compound & system & method & remark & computed gap between occupied and unoccupied bands of the doped supercell at the sampled k-points [eV] \\
\hline
Si3Ge (P-4m2) with Sn on 0.521% of the Si sites (1.9×10²⁰ cm⁻³) & ordered alloy, periodic array of neutral dopants, site beside 2 Si and 2 Ge, at the undoped r2SCAN lattice, site symmetry mm2, no spin-orbit coupling & LAK on r²SCAN geometries & not checked against measurements; another form is close in energy, and other methods may prefer it & 0.915 \\